{"compound": "InGaZnO4 (amorphous, low density, 5.53 g/cm³)", "system": "O atom (bonded to 2 In and 1 Zn; 2.93 Å from the defect) at interstitial H (charge +1; as a hydroxyl; nearest metals Zn at 2.4 Å, In at 2.6 Å, In at 2.7 Å, Ga at 2.9 Å and In at 3.4 Å)", "method": "r2SCAN meta-GGA", "remark": "such values missed their lab check; a learned potential made the glass; includes a lasting rearrangement of the glass; the sign means little, as η is near 1", "¹⁷O C_Q [MHz]": 4.46, "electric-field-gradient (EFG) asymmetry η": 0.94}